{"compound": "Ca6AuZn5 intermetallic", "space_group": "C2/m", "system": "Mg-on-Zn substitution (next to 8 Ca), 1 of 15 replaced", "method": "vdW-DF-cx", "density of states within about 0.4 eV of the Fermi level [states/eV per atom]": 0.628}
{"compound": "ZrNi5Zn7 intermetallic", "space_group": "C2", "system": "neutral Zn vacancy (next to 5 Ni, 8 Zn and 1 Zr), 26-atom supercell", "method": "r²SCAN", "density of states within about 0.4 eV of the Fermi level [states/eV per atom]": 0.557}
{"compound": "Ba2YFe3O8 (barium yttrium iron oxide)", "space_group": "P4/mmm", "system": "F-on-O substitution (site 3 of 3), with 12.5% fluorine", "method": "PBEsol+SOC", "remark": "not the ground state", "density of states within about 0.4 eV of the Fermi level [states/eV per atom]": 0.440, "net spin moment of the cell [μB]": 12.45, "largest spin moment on one atom [μB]": 3.649, "largest orbital moment on one atom, in size [μB]": 0.083}
{"compound": "Rh3Zn2Al intermetallic", "space_group": "Cmmm", "method": "r²SCAN+SOC", "density of states within about 0.4 eV of the Fermi level [states/eV per atom]": 0.380}